Crystal, Functional, Computed smallest direct gap [eV]
Dion–Jacobson rubidium lanthanum tantalate, DFT (PBE), 2.369